First-principles data

Calculations on hafnium substituting for scandium (HfSc) in ScAgP₂S₆ (space group P3̄1c, No. 163) (site fraction 1/4) with DFT-PBEsol (remark: doubtful: it includes the strain energy of another functional's geometry) yield a substitution energy of 1.7 eV.
Calculations on aluminum substituting for silicon (AlSi) in ordered Sn₀.₂₅Si₀.₂₅Ge₀.₅ (space group R3m, No. 160) (site fraction 1/7) with DFT (LDA) yield a substitution energy of -0.2 eV.
Calculations on chlorine substituting for selenium (ClSe) (next to 2 Ti and 1 Zr) in ZrTiSe₂Te₂ (space group Pm, No. 6) (site fraction 1/8) with PBE+D3(BJ) yield a substitution energy of -0.6 eV.
Calculations on tantalum substituting for hafnium (TaHf) in Hf₂CO (space group R3̄m, No. 166) (site fraction 1/14) with PET-OMAD-S (machine-learned potential) yield a substitution energy of 1.4 eV.
Calculations on calcium substituting for yttrium (CaY) (20-fold site) in YCo₄B (space group P6/mmm, No. 191) (site fraction 1/6) with PET-OMat-S (machine-learned potential) yield a substitution energy of 1.2 eV.
With DFT-PBE, we obtain for antimony substituting for manganese (SbMn) in rock-salt manganese monoxide (site fraction 1/16) (remark: not the ground state) a substitution energy of 2.3 eV.
With revPBE, we obtain for mercury substituting for aluminum (HgAl) in ScIn₂AlN₄ (space group P4̄2m, No. 111) (site fraction 1/4) (remark: doubtful: it includes the strain energy of another functional's geometry) a substitution energy of 6.1 eV.
With LAK, we obtain for phosphorus substituting for carbon (PC) (site 1 of 3) in Nb₂CN (space group Pm, No. 6) (site fraction 1/6) (remark: doubtful: it includes the strain energy of another functional's geometry) a substitution energy of 1.4 eV.
With SevenNet-0 (machine-learned potential), we obtain for indium substituting for magnesium (InMg) (site 2 of 2) in Mg₆AlSn (space group P6̄m2, No. 187) (site fraction 1/18) a substitution energy of 0.0 eV.
Calculations on indium substituting for zinc (InZn) (site 4 of 4) in MgZn₂O₃ (space group P3m1, No. 156) (site fraction 1/12) with DFT-PBEsol (remark: doubtful) yield a substitution energy of 0.9 eV.
Calculations on tungsten substituting for zirconium (WZr) in HfZrTi₂N₄ (space group Pmmm, No. 47) (site fraction 1/4) with MACE-MPA-0 (machine-learned potential) yield a substitution energy of 2.8 eV.
With DFT-PBE, we obtain for platinum substituting for nickel (PtNi) (site 2 of 3) in Ni₃CuAl₄ (space group P4/mmm, No. 123) (site fraction 1/12) (remark: doubtful: it includes the strain energy of another functional's geometry) a substitution energy of -0.7 eV.